{"compound": "Xe", "space_group": "Fm-3m", "method": "TASK", "electron effective mass [m_e]": 0.46}
{"compound": "ScB2N3", "space_group": "P63/m", "system": "on the lattice of AlB2N3", "method": "HSE06", "electron effective mass [m_e]": 0.66}